Ba3MoO6(11-2) surface in P21/c
functional: r2SCAN+U
E_surf: 0.66 J m-2

BiSe2 in C2/m
functional: r2SCAN with spin-orbit coupling
signed inversion gap at the r2SCAN level (positive if normal, negative if inverted): 0.67 eV

CdAlSbTe in Pmn21
functional: r²SCAN
electronic part of the relative permittivity at the r²SCAN level: 8.83

K2MnTe2 in Ibam
functional: r²SCAN
shear modulus G: 8 GPa
elastic modulus (E): 22 GPa

brownmillerite barium indate
functional: HSE06, on the structure from r2SCAN+rVV10, of the electrons alone, at long wavelengths
HSE06 birefringence: 0.074
n (HSE06): 1.967

BeCdSi2As4 in I-4
functional: r²SCAN
electronic part of the relative permittivity at the r²SCAN level: 10.69

AgAl5Te8 in P-42m
functional: strained cells' levels (r2SCAN, without spin-orbit coupling)
deformation potential E_def of the valence band: 2.2 eV

BaCa2Y6O12 in P-6
functional: DD-r2SCANH with spin-orbit coupling
DD-r²SCANH direct–fundamental gap difference Eg,dir − Eg: 0.00 eV

Ag2In2GeS6 in Cc
functional: r2SCAN+rVV10
phononic thermal conductivity κph parallel to the crystallographic a axis at 300 K from the BTE at the r2SCAN level: 0.72 W/(m K)
lattice thermal cond. κ_latt ∥ b (T = 300 K, r2SCAN, Boltzmann eq.): 0.52 W/(m K)
κL,c(300 K) from DFT (r2SCAN) + phonon BTE: 0.76 W/(m K)
phonon MFP at 50% of cumulative κL at 300 K from the Boltzmann transport equation with r2SCAN: 44.6 nm
isotropic average of the lattice thermal conductivity tensor at 300 K without isotopic disorder (phonon Boltzmann equation, r2SCAN meta-GGA): 0.66 W/(m K)
four-phonon contribution to the total scattering rate of heat-carrying phonons at 300 K (BTE, r2SCAN): 21.9 %

BiZn2VO6 in P-1
functional: r2SCANh
magnetic moment per atom: 0.00 Bohr magnetons per atom

Fe5Co2(10-14) surface in R-3m
functional: r2SCAN+rVV10
E_surf: 3.13 J m-2

Cu2SiTe2Se in Cmc21
functional: HSE06
ΔHf: -0.24 eV/atom

Ca2ZnO3 in Cmc21
functional: r²SCAN
max. principal κL (300 K, BTE, r2SCAN): 17.52 W/(m K)

Mn5As4 in Cmc21
functional: r²SCAN
crystallographic density Dx: 6.13 g cm⁻³
energy relative to competing phases: 22 meV atom⁻¹
cohesive energy: 3.48 eV/atom
N(EF): 0.35 per eV per atom

Ca2LaAgF8 in I4/mmm
functional: r2SCAN+rVV10
ε(0): 7.9

RbScF4 in Pmmn
functional: r2SCAN+rVV10
crystallographic density Dx: 3.54 g cm⁻³
energy relative to competing phases: 28 meV atom⁻¹
cohesive energy: 5.33 eV/atom